Simulation summary

SevenNet-l3i5 (machine-learned potential) predicts that the PbBi (110) surface (space group #123) (7.3 Å film) has a surface energy per unit area of 0.26 J/m^2. GGA-PBEsol predicts that Li4Fe4P2SbAs (space group I4mm) has a total magnetic moment per atom of 0.08 μB/atom. SCAN predicts that V_Mo^× in W3Mo2Si10 (space group #12) (30-atom cell) (remark: doubtful: the average over energy may be far from the value at the Fermi level itself, and can even change the other way) has an average DOS within approximately ±0.4 eV of the Fermi level of 0.135 states/eV per atom. r²SCAN predicts that the ZrTa2C3 (11-20) surface (space group #164) (9.6 Å film) has a vacuum work function of 3.61 eV. GGA-PBEsol gives the MoSi2-type FeAl2 (100) surface (space group #139) (5.9 Å film) (remark: doubtful) a vacuum work function of 4.24 eV. HSE predicts that ZnCd3TeSe3 (space group R3m) has a calculated E_g of 1.68 eV. r²SCAN gives the α-molybdenum diboride (11-20) surface (space group #191) (6.0 Å film) a surface energy per unit area of 2.20 J/m^2. GGA-PBE gives the Mn3Sn (0001) surface (space group #194) (8.5 Å film) an average DOS within approximately ±0.2 eV of the Fermi level of 1.058 states/eV per atom, a spin polarization near E_F of -5.55 % and a maximum local spin moment of 2.698 μB.